{"compound": "F2 adsorbed on the clean, buckled-dimer Ge(100)-p(2×2) surface", "system": "coverage 0.78 per nm², reacted: split into 2 × F (on Ge), 1 F-F bond opened", "method": "r2SCAN+rVV10", "remark": "this method missed its lab check", "adsorption energy with surface reaction, referenced to the gas-phase molecule (exothermic negative) [eV]": -7.62}
{"compound": "[SnF(OH)4(H2O)]⁻ anion in water", "system": "octahedral coordination, spin singlet", "method": "B3LYP-D4/C-PCM with 12 explicit outer waters", "average tin–fluorine bond length [Å]": 2.058, "average Sn–O distance to the hydroxo ligands [Å]": 2.056, "d_avg(Sn–OH₂) [Å]": 2.207, "number of H-bonds donated to outer-shell waters": 5, "number of hydrogen bonds accepted from outer-sphere water molecules": 8}
{"compound": "AlN(10-10), with one NH2 on each top Al and one H on each top N, after replacing 4.3 NH2 per nm² by F", "system": "removal of one surface atom as AlF3(g), 0.93 nm² surface cell", "method": "RPBE//r2SCAN+rVV10", "remark": "not checked against measurements; an upper bound", "E_rem, lowest value among the sites found, any ligands sourced from the surface [eV]": 6.06}
{"compound": "SiH2I2* → SiH2I* + I* on CoSi2(111)", "method": "non-spin-polarized r2SCAN+rVV10//rev-vdW-DF2 in VASP", "remark": "the same calculation in rev-vdW-DF2 missed its lab check; these minima needn't be the lowest", "forward activation energy from the local minimum immediately preceding the transition state [eV]": 0.154, "barrier of the reverse reaction from the nearest minimum on the product side of the transition state [eV]": 1.319}
{"compound": "Co(0001) (clean surface)", "system": "Cl atom (in Cl2Si; bonded to Si; one of 2 alike) of reacted SiCl4 (split into Cl2Si (on Co) and 2 × Cl (on Co)), coverage = 1.19/nm2", "method": "r2SCAN ΔSCF on r2SCAN+rVV10 geometries", "remark": "not checked against measurements; other products may be lower", "Cl 2p3/2 core-level shift (CLS) from Cl bound to Si in gas-phase SiCl4 after conversion to the vacuum scale by adding the adsorbate-free surface's work function [eV]": -2.73, "initial-state component of the Cl 2p3/2 binding energy shift with respect to Cl bound to Si in gaseous SiCl4, vacuum-referenced by adding the adsorbate-free surface's work function [eV]": -0.21, "final-state contribution to the Cl 2p3/2 core-level shift relative to Cl bonded to Si in gas-phase SiCl4, with the work function of the adsorbate-free surface added [eV]": -2.52}
{"compound": "perovskite CaTiO3 with 1 Si for Ti in 8 formula units", "system": "stress-free, space group P-1, pseudocubic axes a ≤ b ≤ c, single domain at 0 K and fixed strain", "method": "r2SCAN+rVV10 with PBEsol's Born charges and ε∞", "remark": "this method missed its lab check; functionals disagree over twofold along one direction; r2SCAN+rVV10 overestimates undoped CaTiO3's permittivity", "isotropic average of the static dielectric tensor": 178, "a-axis static dielectric constant": 156, "static relative permittivity along the b axis": 171, "total (ionic + electronic) dielectric constant in the c direction": 206}
{"compound": "short-circuited Au(001)/BaTiO3(001)/Au(001) capacitor with a tetragonal P4mm film", "system": "17 cation planes thick, ending in BaO, fcc Au strained to fit the film, abrupt single-domain model", "method": "r2SCAN+rVV10", "remark": "not checked against measurements", "electrode ε_2 (lower principal value, matched to film, tensile +) [%]": -3.6, "maximum principal strain of the electrode matched to the film (tensile positive) [%]": -3.6}
{"compound": "layered hexagonal (held flat) AlN with Ca on 8.33% of the cation sites and O on 8.33% of the anion sites", "system": "stress-free, one quasi-random Al44Ca4N44O4 cell", "method": "DFT (PBEsol)", "remark": "not checked against measurements", "E − E_wz [meV per formula unit]": 170.1}
{"compound": "CH2CHC* → CHCHC* + H* on the Si/Ti-terminated C54-TiSi2(131) surface (lattice parameters a < b < c)", "method": "r2SCAN+rVV10//rev-vdW-DF2", "remark": "the same calculation in rev-vdW-DF2 missed its lab check; the barrier may be too low, as DFT didn't follow the whole path", "transition-state energy relative to the adsorbed reactant [eV]": 1.04}
{"compound": "gaseous NiF3", "system": "name: nickel trifluoride", "method": "binary-encounter-Bethe (BEB) theory on Hartree-Fock orbitals with an ωB97M-V threshold", "remark": "not checked against measurements; its ionization threshold is unsure; Hartree-Fock's electronic state may differ from DFT's", "rate coefficient for ionization by electron impact (Maxwell–Boltzmann distribution, k_BT_e = 2 eV) [m³/s]": 7.2e-18, "rate coefficient for ionization by electron impact (Maxwell–Boltzmann distribution, k_BT_e = 3 eV) [m³/s]": 1.4e-16, "rate coefficient for ionization by electron impact (Maxwell–Boltzmann distribution, k_BT_e = 5 eV) [m³/s]": 2e-15, "rate coefficient for ionization by electron impact (Maxwell–Boltzmann distribution, k_BT_e = 10 eV) [m³/s]": 1.9e-14}
{"compound": "monoclinic (P21/c) HfO2 with La on 12.5% of the cation sites and compensating vacancies on 3.12% of the O sites, with the dopants clustered on neighbouring sites", "system": "stress-free, Hf28La4O62 cell", "method": "r2SCAN+rVV10", "remark": "not checked against measurements", "direction-averaged optical permittivity": 4.53}
{"compound": "nitrogen-substituted HfO2 in the antipolar orthorhombic Pbca structure (6.25% of anion sites substituted, compensating vacancies on 3.12% of oxygen sites)", "system": "σ = 0, Hf32O58N4 supercell", "method": "HSE06 on r2SCAN+rVV10 geometries", "remark": "not checked against measurements", "HOMO offset relative to the polar orthorhombic Pca2_1 phase, with levels aligned at the anions [eV]": 0.22, "E_CBM − E_CBM(polar Pca21 phase), aligned at the anions [eV]": -0.34}
{"compound": "the aqueous cleavage of the Si-O bond of Si(NHSiH3)2(OH)-OSiH3 (a cluster model of silicon oxynitride) by HF2⁻", "system": "3 further explicit waters, etchant at 1 mol/L, associative path", "method": "LC-ωPBE-D3(BJ)/SMD//B3LYP-D4", "remark": "this method missed its lab check; the change with temperature is unreliable", "log10 of the Eyring rate constant per bond (s⁻¹) at 80 °C and 1 M etchant": 2.7}
{"compound": "InGaZnO4 in the amorphous phase", "system": "O atom (bonded to 2 In, 1 Ga and 1 Zn; 3.40 Å from the defect) at an O vacancy (charge +2; the missing O was bonded to 2 Ga and 1 Zn; nearest metals Ga at 2.3 Å, Zn at 2.6 Å, Ga at 3.0 Å, Ga at 3.4 Å and Zn at 3.4 Å)", "method": "LAK on r2SCAN geometries", "remark": "such values missed their lab check; a learned potential made the glass", "nuclear quadrupole coupling constant C_Q of ¹⁷O [MHz]": -3.29}
{"compound": "Cl in place of one Si atom 0.4 Å below the Sc-terminated ScSi(010) surface", "system": "axes c < a < b, Cl relaxes off the site", "method": "BEEF-vdW on rescaled rev-vdW-DF2 geometries", "remark": "the same calculation in rev-vdW-DF2 missed its lab check on pure metals; reference state: run without spin, though it may be magnetic", "E_seg (vs. equivalent site 5.4 Å deep, negative when this site is preferred) [eV]": -2.28}
{"compound": "a-HfO2 (6.7 OH/nm²)", "system": "reaction [C2H2N3]* + Hf(NMe2)4 → NMe2* + [C2H2N3]Hf(NMe2)3* (Hf(NMe2)4 = tetrakis(dimethylamido)hafnium) at a full inhibitor layer of 1,2,4-triazole (bound by triazole + OH* → C2H2N3* + H2O; 4.2 per nm²), 1.19 nm² supercell", "method": "optB88-vdW//r2SCAN+rVV10", "remark": "not checked against measurements; an unconfirmed saddle; one patch of a glass that a learned potential made", "TS energy relative to separated reactants [eV]": -0.31, "E_a from the adsorbed state [eV]": 1.18}
{"compound": "boron–technetium neutral-atom pair in isolation", "system": "b = 0 trajectory on the lowest electronic state found, as a function of relative translational energy", "method": "scalar-relativistic MP2", "remark": "not checked against measurements", "minimum approach distance at an energy of 1000 eV [Å]": 0.3797, "minimum approach distance at an energy of 3000 eV [Å]": 0.2383}
{"compound": "wurtzite beryllia", "space_group": "#186", "system": "O vacancy, lowest-energy configuration for each charge state", "method": "HSE06 hybrid DFT", "remark": "not checked against measurements", "lowest principal elastic dipole moment at charge +2 and E_F = E_v (positive sign: defect expands the lattice) [eV]": 5.0, "intermediate principal double-force moment of the defect (elastic dipole, positive = expansive), charge +2, Fermi level at the top of the valence band [eV]": 5.0, "maximum principal elastic dipole, charge +2, E_F − E_VBM = 0 (positive for expansion) [eV]": 13.9}
{"compound": "gas-phase electron-impact dissociative ionization e + InCl(AsH3) → In(AsH3)⁺ + Cl + 2e", "method": "ωB97M-V//ωB97X-D3(BJ)", "remark": "not checked against measurements", "0 K thermochemical threshold energy [eV]": 9.76}
{"compound": "CsCl-structured IrAl(110) with 1 S adatom/cell", "system": "A = 101 Å² per surface cell", "method": "r2SCAN + Boltzmann transport", "remark": "this method missed its lab check on pure metals; a wider cell would probably scatter more", "fraction of drift momentum lost in surface scattering, 1 - p (0 if specular)": 0.329, "excess resistivity × film thickness per surface, thick-film limit, mean over current directions [μΩ cm nm]": 14.30, "resistivity size-effect coefficient per surface, Δρ × t, thick-film limit, transport along [001] [μΩ cm nm]": 7.12, "resistivity size-effect coefficient per surface, Δρ × t, thick-film limit, transport along [1-10] [μΩ cm nm]": 21.25, "defect cross-section for diffuse scattering [Å²]": 8.2, "resistivity-thickness product increment from surface defects, per unit areal density (1 nm⁻²), referenced to the clean surface [μΩ cm nm]": 3.55}
{"compound": "TS of the protolysis MoCl4(g) + CH3CH(CH3)OH(g) → Mo(CH3CH(CH3)O)Cl3(g) + HCl(g)", "system": "triplet pathway", "method": "ωB97X-D3(BJ)", "imaginary frequency magnitude [cm⁻¹]": 805, "net Hirshfeld charge on the first reactant moiety [e]": -0.11, "net spin population (α − β) on the first reactant moiety": 1.95}
{"compound": "gaseous C3F8⁻", "system": "doublet, much stretched, anion of: octafluoropropane", "method": "ωB97X-D3(BJ)", "remark": "the ion is at best metastable", "shortest C–F interatomic distance [Å]": 1.344, "shortest C-C distance [Å]": 1.481}
{"compound": "GaAs (F-43m) with S on 6.25% of the As sites (1.4×10²¹ cm⁻³)", "system": "periodic array of neutral dopants, at the undoped r2SCAN lattice, no spin-orbit coupling", "method": "HSE06 on r2SCAN geometries", "remark": "this method missed its lab check; the sampled k-points may miss some valleys", "absorption-edge blueshift for the pristine host with as many added electrons and a uniform compensating background [eV]": 0.875, "optical effective mass of the undoped host with the same number of electrons added in a jellium background [m0]": 0.233, "bare plasma frequency ω_p of the dopant-free host with equally many electrons in jellium [eV]": 2.85}
{"compound": "a shorted capacitor of tetragonal (P4mm) PbZr0.5Ti0.5O3 (001) between Cu(001) electrodes", "system": "17 cation planes thick, ending in (Zr,Ti)O2, ordered alloy, fcc Cu strained to fit the film, abrupt single-domain model, at the interface that the polarization points away from", "method": "r2SCAN+rVV10", "remark": "not checked against measurements", "density of atomic contacts across the interface between film-side Ti and electrode-side Cu [per nm²]": 12.6, "minimum d(Ti–Cu) across the interface (film Ti, electrode Cu) [Å]": 2.95, "mean interfacial bond length between film Ti and electrode Cu [Å]": 2.96}
{"compound": "zinc-blende GaAs", "space_group": "F-43m", "system": "P on Ga's site, charge +2, no free-carrier scattering, 1e20 defects/cm³", "method": "PBEsol (partly with r2SCAN force constants) + T-matrix and Boltzmann transport", "remark": "the same calculation in r2SCAN missed its lab check on dopants that give free carriers; the defect's scattering is probably a little low", "phonon thermal conductivity degradation (T = 300 K) [%]": 21, "increase in inverse thermal conductivity at 300 K [m K/kW]": 7.6}
{"compound": "the gas-phase dissociation SnCl3(NMe2)⁺ → SnCl2(NMe2) + Cl⁺", "method": "ωB97M-V//ωB97X-D3(BJ)", "remark": "not checked against measurements", "dissociation energy (T = 0 K) [eV]": 8.00}
{"compound": "amorphous In-Ga-Zn-O (In:Ga:Zn = 2:1:1)", "system": "O atom (bonded to 2 In, 1 Ga and 1 Zn; 3.19 Å from the defect) at interstitial H (charge -1; as a hydroxyl; nearest metals Ga at 2.4 Å, Zn at 2.5 Å, In at 2.6 Å, Zn at 2.7 Å and Ga at 3.1 Å)", "method": "HSE06 on r2SCAN geometries", "remark": "such values missed their lab check; a learned potential made the glass; metals trap two of the electrons, and in HSE06 such forms are almost never as stable as charge +1; includes a lasting rearrangement of the glass", "nuclear quadrupole coupling constant C_Q of ¹⁷O [MHz]": 2.54}
{"compound": "cubic indium(III) oxide", "system": "defect pair of N substituting for O and Si substituting for In, charge +3, C1 symmetry, local vibrational mode: the 6th highest of 6, mostly of atoms other than the defect's N and Si, in a phonon gap", "method": "r2SCAN meta-GGA", "remark": "its lab check passed, but had no case like this; may lie within the host's longitudinal optical band", "harmonic frequency [cm⁻¹]": 271, "harmonic frequency with the defect's ²⁸Si replaced by ³⁰Si [cm⁻¹]": 270}
{"compound": "tetragonal molybdenum disilicide", "space_group": "#139", "system": "Li substituting for Si", "method": "r2SCAN meta-GGA", "remark": "not checked against measurements; may not be converged with the cell's size", "Li impurity formation energy, referenced to bulk Li and bulk Si [eV]": 0.96}
{"compound": "bare TiN(100) slab", "system": "reaction RuO4 → RuO3* + O* at a full inhibitor layer of ethanol (bound by EtOH → C2H5O* + ½ H2; 6.7 per nm²), 1.78 nm² periodic slab, gas held at 10 Pa", "method": "transition-state theory on optB88-vdW//r2SCAN+rVV10", "remark": "not checked against measurements; a higher saddle may lie on the way; a surface atom is drawn up, over an unknown barrier; from a constrained structure, not a true saddle; its electronic state is in doubt; the adsorbed precursor is ionized, so this holds only at about one per cell; with estimated vibrations", "log₁₀ of the net reaction rate per surface site (s⁻¹) at 150 °C, side reactions ignored": 4.3, "log₁₀ of the net reaction rate per surface site (s⁻¹) at 250 °C, side reactions ignored": 4.3, "log₁₀ of the net reaction rate per surface site (s⁻¹) at 350 °C, side reactions ignored": 4.2}
{"compound": "gas-phase reaction VOCl3 + H2O → VOCl2(OH) + HCl", "method": "ωB97M-V//PBE0-D3(BJ)", "remark": "not checked against measurements; the barrier from the reactants' complex may be much higher", "enthalpy of activation at 298 K (one step, relative to separated reactants) [kJ mol⁻¹]": 58.9, "Gibbs free energy of activation at 298 K and 1 bar (one step, relative to separated reactants) [kJ mol⁻¹]": 101, "Gibbs free energy of activation at 500 K and 1 bar (one step, relative to separated reactants) [kJ mol⁻¹]": 130, "Gibbs free energy of activation at 700 K and 1 bar (one step, relative to separated reactants) [kJ mol⁻¹]": 158}
{"compound": "nitrogen substituting for oxygen in amorphous indium zinc oxide with In:Zn = 1:5", "system": "O site with bond lengths of 1.98, 2.01 Å (O–Zn) and 2.16, 2.23 Å (O–In) before defect formation, ε_F at the CBM, μ = ½E(N2) and ½E(O2)", "method": "r2SCAN meta-GGA", "remark": "a learned potential made the glass; not checked against measurements, and a related check on crystals missed; a single hole may be bound too weakly; one site in one model", "formation energy in charge state 0 [eV]": 4.60}